First-principles data

formula  symmetry  method  V/N [Å^3/atom]
tetragonal YHfAu4  P4/mmm, no. 123  WC  19.0